Simulation summary

Within GGA-PBE, Li6NiCl8 (Fm-3m) is found to have a largest single-site spin moment (m_max) of 1.473 μ_B.